Simulation summary

* RbLiSiO3 in Cc: DFT-r2SCAN theoretical bandgap energy 5.33 eV
* Sb2O3 in Pnma: DD-r2SCANH with spin-orbit coupling theoretical bandgap energy 4.89 eV [measured: Sb2O3 (phase not stated): band gap = 4.2 eV]